DFT results

When the F_O defect in a-In-Ga-Zn-O with a cation ratio of In:Ga:Zn = 1:1:2 (O site, original bond lengths Zn–O 1.98 Å, In–O 2.11 Å, Zn–O 2.13 Å, In–O 2.21 Å) is calculated with HISS (remark: a learned potential made the glass; not checked against measurements; one site in one model), the energy of reaction of ½F2 with the oxygen vacancy of charge 0 to give a filled site of charge +1 (Fermi level at the bottom of the conduction band, negative if energetically favourable) is -4.40 eV and the energy of reaction of ½F2 with the oxygen vacancy of charge +2 to give a filled site of charge +1 (Fermi level at the bottom of the conduction band, negative if energetically favourable) is -5.74 eV.
We ran rev-vdW-DF2//r2SCAN+rVV10 on the reaction O(surface) + 2 HCl(g) → 2 Cl(surface) + H2O(g) on initially clean monoclinic HfO2(-111) with 1.5 × 10¹⁴ O atoms per cm² replaced, each by 2 Cl atoms (1.31 nm² surface cell) (remark: not checked against measurements) and found that its coverage-averaged reaction energy, 0 → this coverage is -2.00 eV and its average reaction energy from 0.8 per nm² to this coverage is -1.92 eV.
We ran DFT-HSE06 on the Sn_Si-V_Si associate in elemental silicon (Si) (charge -1, spin 1/2, about C2h symmetry, nucleus: Si with 4 Si at 2.36 to 2.39 Å, 3.93 Å from the atom with the most spin, mean of 4 alike) (remark: sensitive to the k-mesh; the isotropic part lacks core polarization) and found that its smallest-magnitude principal value of the ²⁹Si hyperfine tensor is -6.86 MHz, its middle principal silicon-29 HFC value by magnitude is -7.06 MHz and its ²⁹Si A-tensor eigenvalue of greatest magnitude is -12.0 MHz.
When the B_Ni substitutional defect 0.7 Å beneath the Ni-terminated (100) surface of δ-Ni2Si (b < a < c setting) is calculated with BEEF-vdW on rescaled rev-vdW-DF2 geometries (remark: the same calculation in rev-vdW-DF2 missed its lab check on pure metals), the energy of the impurity at this site relative to the same kind of site 3.8 Å deep (negative means more stable here) is -0.22 eV.
We ran PBEsol (partly with r2SCAN force constants) + T-matrix and Boltzmann transport on the point defect P_Si in β-trisilicon tetranitride (charge state +1, free-carrier scattering neglected, defect concentration 1 × 10²⁰ cm⁻³, directionally averaged) (remark: the same calculation in r2SCAN missed its lab check on dopants that give free carriers; this method makes the pure crystal's conductivity far too high) and found that its κ_L (300 K, defect mass perturbation only) is 162 W m⁻¹ K⁻¹.
We ran harmonic transition-state theory on r2SCAN+rVV10//rev-vdW-DF2 on the reaction Ru(dmbd)(CO)2* → Ru(CO)2* + dmbd* on Ru(10-15) (dmbd: 2,3-dimethylbutadiene) (remark: the same calculation in rev-vdW-DF2 missed its lab check on barriers; a bond is so stretched that an adsorbate may be little more than its pieces) and found that its log10 of the forward rate constant in s⁻¹ at 200 °C is 7.1, its log10 of the forward rate constant in s⁻¹ at 300 °C is 8.0 and its log10 of the forward rate constant in s⁻¹ at 400 °C is 8.7.
We ran r2SCAN with HSE06 band edges on the point defect B_In in rhombohedral IGZO (ZnInGaO4) (R3m) (remark: a further charge may be stable) and found that its lowest stable charge state q is 0.00 e.
When dichlorobis(cyclopentadienyl)hafnium adsorbed on a full inhibitor layer of acetic acid (bound by AcOH → C2H3O2* + ½ H2; 7.4 per nm²) on clean (110) surface of tungsten (1.48 nm² supercell) is calculated with optB88-vdW//r2SCAN+rVV10 (remark: not checked against measurements), the ΔE_ads for the molecularly adsorbed state (negative = stable) is -0.66 eV.
We ran B2GP-PLYP-D3(BJ)//ωB97X-D3(BJ) on the gas-phase dissociation ZnMe2(NH3) → ZnMe2 + NH3 (remark: not checked against measurements) and found that its ΔE_diss(0 K) is 0.25 eV.
When the C_Ge-V_Ge associate in germanium (Ge) (overall spin moment 1 μB when the defect charge is -1, 2 μB when it is -2) is calculated with DFT-HSE06 (remark: the spin is unsure; depends on the cell's size), the (-/2-) double acceptor level above the valence band is 0.43 eV and the (-/2-) double acceptor level below the conduction band is 0.36 eV.
We ran B3LYP-D4/C-PCM on the first transition state in the aqueous cleavage of the Si-O bond of SiF-O at a corner of the cage Si4O6, whose other corners bear H (a cluster model of SiO2) by water (3 further explicit waters, in pure water, associative path; at this point: Si-O forms) and found that its Si–O(leaving group) distance is 1.644 angstrom, its imaginary frequency (absolute value) is 71 cm^-1, its silicon–oxygen separation along the forming bond is 2.552 angstrom and its forming bond–leaving group bond angle is 77 deg.
We ran PBE0-D3(BJ)//ωB97X-D3(BJ) on dissociative electron capture by gaseous NCl3 to form atomic chlorine and NCl2⁻ (a loose cluster of fragments) (remark: not checked against measurements) and found that its thermodynamic threshold energy at 0 K is -0.67 eV.
When bis(ethylcyclopentadienyl)ruthenium adsorbed on a full inhibitor layer of (dimethylamino)trimethylsilane (bound by SiMe3(NMe2) + H* → SiC3H9* + C2H7N; 2.5 per nm²) on disordered RuO2/Ru(0001) with 3.8 OH nm⁻², a stand-in for ruthenium's native oxide (1.57 nm² supercell) is calculated with rev-vdW-DF2//r2SCAN+rVV10 (remark: not checked against measurements; its electronic state is in doubt; one patch of a glass that a learned potential made), the ΔE_ads for the molecularly adsorbed state (negative = stable) is -0.62 eV.
We ran PW6B95-D3(BJ)//ωB97X-D3(BJ) on the reactant complex of the gas-phase reaction Ru(chd)(CO)2 + Si(NH2)4 → RuH(NHSi(NH2)3)(chd)(CO)2 (singlet; second reactant: a molecular model of an amino group; surface modeled: silicon nitride; chd: 1,3-cyclohexadiene) (remark: not checked against measurements) and found that its relative enthalpy at 298 K (vs. separated reactants) is -99.1 kJ mol⁻¹.
We ran rev-vdW-DF2 on the reaction Ti(CH3CH(CH3)O)4(NH2)* → Ti(CH3CH(CH3)O)3(NH2)* + CH3CH(CH3)O* on N/Ti-terminated TiN(100) and found that its d(Ti–O) at the transition state for the bond being cleaved is 3.50 angstrom, its TS imaginary mode frequency with a frozen slab (absolute value) is 24 cm^-1, its net Bader charge on the adsorbate in the activated complex is -1.13 e and its zero-point energy contribution to the forward activation barrier is -0.04 eV.
When the product complex of the gas-phase protolysis Rh(acac)(cod) + HI → Rh(cod)I + Hacac (singlet; Hacac: acetylacetone (enol), acac: acetylacetonate, cod: 1,5-cyclooctadiene) is calculated with r2SCAN-D4//ωB97X-D3(BJ) (remark: not checked against measurements), the relative enthalpy at 298 K (vs. separated reactants) is -67.1 kJ mol⁻¹.
When an As dangling bond (backed by one Al, one Ga and one In) with added Cl near the interface of Al2O3 on As-terminated In0.5Ga0.5As(001) (depth 0.8 Å in In0.5Ga0.5As from interface 2, between its lower As-terminated (001) face and Al2O3) is calculated with DFT-HSE06 (remark: one site in one model; one charge is only metastable; a lower structure may be missing; the passivant doesn't stay bonded at the defect; the defect moves or rebonds away from this site; a nearby site is lower; a lower state of another sort isn't counted; this method missed its lab check), the E(0/-1) − E_V, with E_V of In0.5Ga0.5As is -0.13 eV.
We ran r2SCAN-D4//ωB97X-D3(BJ) on the gas-phase dissociative electron attachment e⁻ + BCl2(dmae) → BCl(dmae) + Cl⁻ (dmae: 2-dimethylaminoethoxo) (remark: not checked against measurements) and found that its thermodynamic threshold energy at 0 K is 1.40 eV.
When the gas-phase ion-pair formation e⁻ + WO2(OMe)2 → WO(OMe)2⁺ + O⁻ + e⁻ is calculated with r2SCAN-D4//ωB97X-D3(BJ) (remark: not checked against measurements), the thermodynamic threshold energy at 0 K is 12.80 eV.
When the polar Pca2₁ phase of Hf0.5Zr0.5O2 with 12.5 cat.% Y and 12.5 cat.% Nb (zero pressure, one Hf12Zr12Y4Nb4O64 SQS) is calculated with DFT-HSE06, the mean static relative permittivity at constant strain is 26.0, the static dielectric constant along the long a axis at fixed strain is 21.4, the constant-strain static dielectric constant, b-axis component is 28.0 and the polar-axis (c) static dielectric constant, strain-clamped is 28.6.
We ran r2SCAN + T-matrix and Boltzmann transport on the point defect Zn_i in zinc-blende GeSi (ordered approximant, 1×10²⁶ neutral defects/m³) (remark: this method missed its lab check; the real, disordered material conducts heat much less well) and found that its lattice thermal conductivity (LTC) at T = 200 K is 68.0 W m⁻¹ K⁻¹, its lattice thermal conductivity (LTC) at T = 400 K is 39.2 W m⁻¹ K⁻¹ and its lattice thermal conductivity (LTC) at T = 600 K is 29.4 W m⁻¹ K⁻¹.
We ran r2SCAN+rVV10 on Cr adatom on free-standing graphene with a F-passivated six-atom pore (one ring missing), one F on each of the 6 rim atoms (remark: this method missed its lab check) and found that its transition-state energy relative to the isolated atom, for passage through the sheet is 0.16 eV, its ΔE_TS for passing through the sheet (ref. bulk Cr) is 3.91 eV and its energy at the top of the pass-through path measured from the adatom state on the pristine monolayer is 0.58 eV.
We ran r2SCAN-D4//ωB97X-D3(BJ) on gaseous ZnMe(iBu) (name: isobutyl(methyl)zinc) (remark: not checked against measurements) and found that its first adiabatic ionization energy is 8.07 eV.
We ran DFT-PBEsol on the point defect In_i in beta-carborundum (in the lowest-energy configuration along its migration path) (remark: not checked against measurements) and found that its relaxation volume for q = +3, E_F at the VBM is 18.7 Å3 and its relaxation volume at charge +3, Fermi level at the bottom of the conduction band is 16.8 Å3.